Calculated properties

* ScIn3S6 in R3: DFT-PBEsol energy of formation -0.9 eV per atom